Simulation summary

With r²SCAN, we obtain for a ScAlCO(01-12) slab in R-3m, No. 166 an ionization potential of 3.59 eV.